Computed values

| crystal | symmetry | system | functional | remark | direct non-radiative multiphonon capture cross-section for holes at room temperature, defect initially in charge state -2 [cm²] |
|---|---|---|---|---|---|
| zinc-blende indium phosphide | F-43m | Ag incorporated on the In sublattice (Ag_{In}), net magnetization 1 μB (q = -1), 0 μB (q = -2) | HISS + one-dimensional multiphonon theory with HSE06 coupling | from an extrapolated curve; other routes probably dominate; such values missed their lab check badly, and real capture can be far faster | 1.4e-20 |